When the third transition state in the aqueous cleavage of the Si-N bond of Si(NH2)(OH)2-N(SiH3)2 (a cluster model of silicon nitride) by two HF (3 further explicit waters, etchant at 1 mol/L, its parts already together, associative path; at this point: 2 H transfers) is calculated with ωB97M-V/SMD//B3LYP-D4, the Wiberg bond index of the Si–N bond to the leaving group is 0.58, the IAO charge on the central Si atom is 1.83 e and the IAO atomic charge on the departing N atom is -1.33 e.
We ran ωB97M-V/SMD//B3LYP-D4 on IM2 in H2O-driven scission of the Si–N bond of the silicon nitride model cluster SiF₃–NHSiH₃ in water (2 further explicit waters, in pure water, associative path; at this point: adduct) and found that its Wiberg bond index of the Si–N bond to the leaving group is 0.70, its IAO charge on the central Si atom is 1.94 e and its IAO atomic charge on the departing N atom is -1.20 e.
When the second transition state in the aqueous cleavage of the Si-N bond of Si(OH)2F-NHSiH3 (a cluster model of silicon nitride) by H2F3⁻ (3 further explicit waters, etchant at 1 mol/L, associative path; at this point: Si-N breaks) is calculated with ωB97M-V/SMD//B3LYP-D4, the Wiberg bond index of the Si–N bond to the leaving group is 0.14, the IAO charge on the central Si atom is 2.00 e and the IAO atomic charge on the departing N atom is -0.99 e.
We ran ωB97M-V/SMD//B3LYP-D4 on the second transition state in the aqueous cleavage of the Si-N bond of Si(OH)3-N(SiH3)2 (a cluster model of silicon nitride) by H2O2 (keeping its O-O bond) (3 further explicit waters, etchant at 1 mol/L, associative path; at this point: H transfer) and found that its Wiberg bond index of the Si–N bond to the leaving group is 0.51, its IAO charge on the central Si atom is 1.82 e and its IAO atomic charge on the departing N atom is -1.24 e.
When the second transition state in the aqueous cleavage of the Si-N bond of Si(NHSiH3)2(OH)-NHSiH3 (a cluster model of silicon nitride) by H3PO4 (3 further explicit waters, etchant at 1 mol/L, associative path; at this point: Si-N breaks) is calculated with ωB97M-V/SMD//B3LYP-D4, the Wiberg bond index of the Si–N bond to the leaving group is 0.15, the IAO charge on the central Si atom is 1.80 e and the IAO atomic charge on the departing N atom is -0.99 e.
When the third intermediate (INT3) in the aqueous H₃PO₄ cleavage of the Si-N bond of Si(NH₂)₂(OH)-NHSiH₃, a silicon nitride cluster model (4 further explicit waters, etchant at 1 mol/L, associative path; at this point: adduct) is calculated with ωB97M-V/SMD//B3LYP-D4, the Wiberg bond index of the Si–N bond to the leaving group is 0.64, the IAO charge on the central Si atom is 1.75 e and the IAO atomic charge on the departing N atom is -1.16 e.
We ran ωB97M-V/SMD//B3LYP-D4 on the third intermediate in the aqueous cleavage of the Si-N bond of Si(NH2)3-NHBH2 (a cluster model of SiBN) by water (helped by H3PO4) (3 further explicit waters, etchant at 1 mol/L, associative path; at this point: adduct) and found that its Wiberg bond index of the Si–N bond to the leaving group is 0.73, its IAO charge on the central Si atom is 1.78 e, its IAO atomic charge on the departing N atom is -0.95 e and its WBI(Si–O, new bond) is 0.81.
When the first transition state in the aqueous cleavage of the Si-N bond of Si(NHSiH3)(NH2)2-NHSiH3 (a cluster model of silicon nitride) by F⁻ with NH4⁺ (3 further explicit waters, etchant at 1 mol/L, its parts already together, associative path; at this point: Si-F forms) is calculated with ωB97M-V/SMD//B3LYP-D4, the Wiberg bond index of the Si–N bond to the leaving group is 0.75, the IAO charge on the central Si atom is 1.72 e, the IAO atomic charge on the departing N atom is -1.18 e and the Si-F Wiberg bond order (forming bond) is 0.20.
When the first intermediate in the aqueous cleavage of the Si-N bond of Si(OH)3-NHSiH3 (a cluster model of silicon nitride) by HF2⁻ (no further explicit waters, etchant at 1 mol/L, associative path; at this point: adduct) is calculated with ωB97M-V/SMD//B3LYP-D4, the Wiberg bond index of the Si–N bond to the leaving group is 0.73, the IAO charge on the central Si atom is 1.87 e, the IAO atomic charge on the departing N atom is -1.20 e and the WBI(Si–F, new bond) is 0.47.
When the second transition state in the aqueous cleavage of the Si-N bond of SiF3-NHSiH3 (a cluster model of silicon nitride) by water (4 further explicit waters, in pure water, associative path; at this point: H transfer) is calculated with ωB97M-V/SMD//B3LYP-D4, the Wiberg bond index of the Si–N bond to the leaving group is 0.75, the IAO charge on the central Si atom is 1.97 e and the IAO atomic charge on the departing N atom is -1.19 e.
We ran ωB97M-V/SMD//B3LYP-D4 on the second intermediate in the aqueous cleavage of the Si-N bond of Si(NH2)(OH)2-NH2 (a cluster model of silicon nitride) by HO2⁻ (keeping its O-O bond) (3 further explicit waters, etchant at 1 mol/L, associative path; at this point: adduct) and found that its Wiberg bond index of the Si–N bond to the leaving group is 0.37, its IAO charge on the central Si atom is 1.77 e and its IAO atomic charge on the departing N atom is -0.76 e.
When the sixth transition state in the aqueous cleavage of the Si-N bond of Si(NHSiH3)(NH2)2-NHSiH3 (a cluster model of silicon nitride) by HF2⁻ with NH4⁺ (3 further explicit waters, etchant at 1 mol/L, its parts already together, associative path; at this point: Si-N breaks) is calculated with ωB97M-V/SMD//B3LYP-D4, the Wiberg bond index of the Si–N bond to the leaving group is 0.20, the IAO charge on the central Si atom is 1.82 e and the IAO atomic charge on the departing N atom is -0.97 e.